I₂Mg, ultrathin sheet, uniaxial ΔL/L0 = +1.6% along the in-plane direction orthogonal to a shortest lattice vector | PBEsol | E_vac − E_CBM 2.84 eV